According to rev-vdW-DF2, SnCl4 adsorbed on bare NiAl(110) (coverage 1.08 per nm², intact) (remark: the same calculation in r2SCAN+rVV10 missed its lab check; partly dissociated, with a bond stretched by over 18%; at best metastable, as a reacted form is lower in r2SCAN+rVV10) has an E_slab+ads − E_slab − E_ads,free of -3.40 eV.
According to RPBE//rev-vdW-DF2, Al(acac)(CH3)2 adsorbed on Al-terminated RuAl(100) (acac: acetylacetonate) (remark: the same calculation in rev-vdW-DF2 missed its lab check) has a chemisorption or physisorption energy (negative if bound) of -0.83 eV and an E_f (vs. Al(s), CH4(g), H2O(g), H2(g)) of 4.96 eV.
At the optB88-vdW//rev-vdW-DF2 level, adsorbed N2 on Si-terminated NbSi2(10-12) (remark: the same calculation in rev-vdW-DF2 missed its lab check) shows a chemisorption or physisorption energy (negative if bound) of -0.44 eV and a formation energy referenced to gas-phase NH3 and H2 of 1.11 eV.
According to ωB97M-V//r2SCAN+rVV10, W(CO)6 adsorbed on silicon (100)-(2×1) with one OH and one H on every dimer, the OH groups lined up on the same side of the row (coverage 0.85 × 10¹⁴ cm⁻², molecular state) (remark: not checked against measurements) has an E_slab+ads − E_slab − E_ads,free of -0.57 eV.
According to RPBE-D3//r2SCAN+rVV10, atomic N adsorbed on hydroxylated wurtzite ZnO(10-10), with 3.0 terminal OH, 3.0 bridging OH and 3.0 H2O per nm² (coverage of 0.75 nm⁻²) (remark: not checked against measurements; at best metastable, as a reacted form is lower in r2SCAN+rVV10; a bond of the surface opens) has an E_slab+ads − E_slab − E_ads,free of -1.08 eV and an adsorption energy relative to ½ N2 of 3.97 eV.
At the rev-vdW-DF2//r2SCAN+rVV10 level, HCl/chlorinated m-HfO2(-111) with 2.3 terminal + 6.9 bridging Cl nm⁻² (coverage 0.76 × 10¹⁴ cm⁻², molecular state) (remark: not checked against measurements) shows an E_slab+ads − E_slab − E_ads,free of -0.26 eV.
At the r2SCAN+rVV10//rev-vdW-DF2 level, SiH3N(C(CH3)(NCH3))(CH3) adsorbed on Sc/Si-terminated ScSi(010) (axes c < a < b) (remark: the same calculation in rev-vdW-DF2 missed its lab check) shows a chemisorption or physisorption energy (negative if bound) of -2.49 eV and a formation energy (gas-phase reference states: CH4, NH3, SiH4, H2) of 2.38 eV.
According to RPBE//rev-vdW-DF2, Al(EtCp)Cl2 adsorbed on Al/Ir-terminated IrAl(110) (remark: the same calculation in rev-vdW-DF2 missed its lab check) has a chemisorption or physisorption energy (negative if bound) of -1.12 eV and an E_f (vs. Al(s), CH4(g), HCl(g), H2(g)) of 4.79 eV.
According to RPBE-D3//r2SCAN+rVV10, H2O on a-Si3N4 with 4.3 F and 4.3 NH per nm² (coverage 0.86 × 10¹⁴ cm⁻², molecular state) (remark: not checked against measurements; one small patch, and a learned potential made the glass; the surface is metastable, as it has a lower form; at best metastable, as a reacted form is lower in r2SCAN+rVV10) has an E_slab+ads − E_slab − E_ads,free of -0.55 eV.
At the vdW-DF2 level, AlMe2(OiPr) adsorbed on Ru(0001), with a full layer of H in fcc hollows (coverage 0.99 × 10¹⁴ cm⁻², molecular state) (remark: not checked against measurements; counts from the monomer, though the vapour can be largely dimers; at best metastable, as a reacted form is lower in r2SCAN+rVV10) shows an E_slab+ads − E_slab − E_ads,free of -0.59 eV.
At the RPBE-D3//r2SCAN+rVV10 level, NH2/H/Si0.5Ge0.5(100)-(2×1) with 1 ML H, i.e. one H per surface dimer atom (coverage 0.82 × 10¹⁴ cm⁻², molecular state) (remark: not checked against measurements; one random arrangement of the alloy; a bond of the surface opens) shows an E_slab+ads − E_slab − E_ads,free of -1.86 eV.
At the HSE06-D3//r2SCAN+rVV10 level, HF adsorbed on hydroxylated MgO(111), with 13.1 bridging OH per nm² (coverage 1.09 × 10¹⁴ cm⁻², molecular state) (remark: not checked against measurements; at best metastable, as a reacted form is lower in r2SCAN+rVV10) shows an E_slab+ads − E_slab − E_ads,free of -0.84 eV.